GFN1-xTB (tight binding) predicts that 4H-Ge (applied [1$\bar{1}$00]–[11$\bar{2}$0] shear of +1.8%) has an energy relative to the unstrained cell of 0.792 meV/atom and a shear stress of 0.562 GPa. GGA-PBE predicts that hexagonal LiIO$_{3}$ (under biaxial strain of +2% in the (0001) plane, other dimensions fixed) has an energy relative to the unstrained cell of 2.644 meV/atom and a mean in-plane stress, positive in tension of 1.814 GPa. GGA-PBE gives GeSiO4 in C2221 (+2% uniaxial strain along [001]) an energy relative to the unstrained cell of 0.487 meV/atom and a uniaxial stress, positive in tension of 0.829 GPa. PET-OMAD-S+D3(BJ) (machine-learned potential) gives Cd3ZnTe2Se2 in Amm2 (-3.6% uniaxial strain along [001]) an energy relative to the unstrained cell of 2.838 meV/atom and a uniaxial stress, positive in tension of -0.805 GPa. MACE-MPA-0 (machine-learned potential) gives NbReGe$_{2}$Si$_{2}$ in Cm (under biaxial strain of -1% in the (001) plane) an energy relative to the unstrained cell of 3.051 meV/atom and a mean in-plane stress, positive in tension of -3.466 GPa. GFN1-xTB (tight binding) gives SnSi$_{2}$Ge$_{3}$ in Imm2 (uniaxial strain ∥ [010]: -1%) an energy relative to the unstrained cell of 0.740 meV/atom and a uniaxial stress, positive in tension of -0.970 GPa. PET-OMat-S (machine-learned potential) predicts that Ti$_{3}$Co$_{2}$NiSi$_{3}$ (titanium cobalt nickel silicide) in Amm2 (uniaxial strain ∥ [100]: -1.5%) has an energy relative to the unstrained cell of 1.287 meV/atom and a uniaxial stress, positive in tension of -2.083 GPa. GGA-PBEsol gives HfTiRu$_{2}$O$_{8}$ (hafnium titanium ruthenium oxide) in P2/m (+2.4% [100] uniaxial strain, lateral dimensions fixed) an energy relative to the unstrained cell of 5.081 meV/atom and a uniaxial stress, positive in tension of 6.649 GPa. GFN1-xTB (tight binding) gives NbW$_{3}$S$_{7}$Se in Pm (under biaxial strain of +2% in the (001) plane, other dimensions fixed) an energy relative to the unstrained cell of 8.753 meV/atom and a mean in-plane stress, positive in tension of 3.769 GPa. rigid-ion Morse (force field) gives rutile SnO$_{2}$ in P4$_{2}$/mnm (applied [100]–[001] shear of +2.25%) an energy relative to the unstrained cell of 2.371 meV/atom and a shear stress of 2.820 GPa. GGA-PBE gives rutile TiO$_{2}$ in P4$_{2}$/mnm (under biaxial strain of -0.75% in the (001) plane) an energy relative to the unstrained cell of 1.448 meV/atom and a mean in-plane stress, positive in tension of -2.590 GPa. DFT-LDA gives zincblende GaAs in F$\bar{4}$3m (uniaxial strain ∥ [110]: +1.6%) an energy relative to the unstrained cell of 2.037 meV/atom and a uniaxial stress, positive in tension of 1.824 GPa. SevenNet-l3i5 (machine-learned potential) predicts that Ni2GeSi in Pmn21 (+3% biaxial strain in the (001) plane, other dimensions held) has an energy relative to the unstrained cell of 23.30 meV/atom and a mean in-plane stress, positive in tension of 8.947 GPa. SevenNet-0 (machine-learned potential) predicts that SiGe in Pm (uniaxial strain ∥ [010]: -1.6%) has an energy relative to the unstrained cell of 1.519 meV/atom and a uniaxial stress, positive in tension of -1.369 GPa. GGA-PBEsol predicts that Al$_{2}$PAs in R3m (uniaxial strain ∥ [1$\bar{1}$00]: -0.5%) has an energy relative to the unstrained cell of 0.202 meV/atom and a uniaxial stress, positive in tension of -0.568 GPa. GGA-PBE gives Sc$_{2}$AlGaO$_{6}$ (scandium aluminum gallium oxide) in R3 (under biaxial strain of +1.2% in the (0001) plane) an energy relative to the unstrained cell of 3.629 meV/atom and a mean in-plane stress, positive in tension of 4.804 GPa.